Calculations on the reaction O-[C3H9Si]* + Ru(acac)2(CO)2 → O-Ru(acac)(CO)2* + [C3H9Si]acac (Ru(acac)2(CO)2 = bis(acetylacetonato)dicarbonylruthenium) at a full inhibitor layer of (dimethylamino)trimethylsilane (bound by SiMe3(NMe2) + H* → SiC3H9* + C2H7N; 0.7 per nm²) on methylated amorphous SiO2 (a model of SiOCH), with 2.8 Si-CH3 and 1.4 OH per nm² (1.45 nm² cell, gas at 10 Pa) with transition-state theory on r2SCAN+rVV10 (remark: not checked against measurements; one patch of a glass that a learned potential made; the slab may have a lower form; with estimated vibrations) yield a log10 of the net rate per site in s⁻¹ at 150 °C, for this reaction in the absence of competing ones of -32.3, a log10 of the net rate per site in s⁻¹ at 250 °C, for this reaction in the absence of competing ones of -26.8 and a log10 of the net rate per site in s⁻¹ at 350 °C, for this reaction in the absence of competing ones of -23.0.